First-principles data

formula & method & result \\
\hline
hexagonal Ti(10-10)/orthorhombic AlGaN$_{2}$(010) [wurtzite (10-10)] stack, coincidence cell 2 & r²SCAN+rVV10 & minimum distance across the interface d$_{min}$ 1.94 angstrom; interface dipole barrier -0.275 eV \\
bcc V(110)/rhombohedral GeTe(11-20) stack & r²SCAN+rVV10 & minimum distance across the interface d$_{min}$ 2.43 angstrom; interface dipole barrier 0.615 eV \\
rhombohedral Ni$_{3}$Se$_{2}$(10-11)/cubic BaSnO$_{3}$(100) stack, coincidence cell 3 & r²SCAN+rVV10 & minimum distance across the interface d$_{min}$ 2.01 angstrom; interface dipole barrier 0.0221 eV \\
CsCl-type PrCd(110)/cubic NaF(100) stack & r²SCAN+rVV10 & minimum distance across the interface d$_{min}$ 2.56 angstrom; interface dipole barrier 2.09 eV \\
cubic FeRh(100)/cubic CaSe(100) stack & r²SCAN+rVV10 & minimum distance across the interface d$_{min}$ 2.75 angstrom; interface dipole barrier 1.51 eV \\
tetragonal TiAl$_{3}$(001)/cubic ZnS(100) stack, coincidence cell 2 & r²SCAN+rVV10 & minimum distance across the interface d$_{min}$ 2.58 angstrom; interface dipole barrier 0.0430 eV \\
monoclinic Nb$_{2}$Se(001)/monoclinic MgMoO$_{4}$(110) stack & r²SCAN+rVV10 & minimum distance across the interface d$_{min}$ 2.27 angstrom; interface dipole barrier 0.193 eV \\
I4/mcm TiSb2(110) on P63mc AlN(11-20) & r²SCAN+rVV10 & minimum distance across the interface d$_{min}$ 1.98 angstrom; interface dipole barrier 0.780 eV \\
cubic TiN(100)/trigonal BiPO$_{4}$(10-10) stack & r²SCAN+rVV10 & minimum distance across the interface d$_{min}$ 1.93 angstrom \\
cubic KCl(100)/rhombohedral Ba$_{2}$BiSbO$_{6}$(01-12) stack & r²SCAN+rVV10 & minimum distance across the interface d$_{min}$ 2.76 angstrom \\
hexagonal Zr$_{3}$Al$_{3}$C$_{5}$(0001)/orthorhombic LaInO$_{3}$(110) stack & r²SCAN+rVV10 & minimum distance across the interface d$_{min}$ 1.74 angstrom; interface dipole barrier -0.594 eV \\
cubic BaO(100)/cubic Cu$_{3}$TaSe$_{4}$(100) stack & r²SCAN+rVV10 & minimum distance across the interface d$_{min}$ 1.84 angstrom \\